Simulation summary

Within DFT-PBEsol, zinc replacing indium in zinc-blende InAs (1-in-16 replacement) is found to have a lattice constant a of 6.045 Å, a mean distance from the doped site to its 4 nearest neighbours of 2.458 Å and a change in volume per atom of -1.641 %.